crystal	case	theory	remark	O 1s binding energy (referenced to the vacuum level of the adsorbate-free surface, calibrated to one measured line) [eV]	O 1s chemical shift referenced to the substrate's own O 1s line [eV]
surface of dried amorphous SiO2, with exposed Si atoms under strain and 1.4 free OH per square nanometre	O atom (in C2H3O2; bonded to C, and to Si of the surface) of reacted acetic acid (split into C2H3O2 (on Si) and H (on O)), θ = 0.69 nm⁻²	HSE06 ΔSCF on r²SCAN+rVV10 geometries	its lab check passed, but had no case like this; one small patch, and a learned potential made the glass; the surface is metastable, as it has a lower form; other products may be lower	539.18	1.02
hydroxylated monoclinic HfO2(-111), with 2.3 terminal OH and 2.3 bridging OH per nm²	surface O atom (bonded to 3 Hf, and to Si of the adsorbate; 1.3 Å below the adsorbate-free surface's top heavy atom) beside reacted SiCl2 (split into ClSi (on Hf and O) and Cl (on Hf)), coverage 0.76 per nm²	HSE06 ΔSCF on r²SCAN+rVV10 geometries	its lab check passed, but had no case like this; other products may be lower	536.21	1.01
hydroxylated α-Al2O3(0001) (15.3 bridging OH/nm²)	surface O atom (bonded to 2 Al, and to Si of the adsorbate; accepting an H bond from O; 0.1 Å above the adsorbate-free surface's top heavy atom) beside the adsorbed product of the step O-H* + SiH2Cl2 → O-SiH2Cl* + HCl, θ = 0.73 nm⁻²	PBEsol ΔSCF on r²SCAN+rVV10 geometries	its lab check passed, but had no case like this; the product may have lower forms	535.55	1.21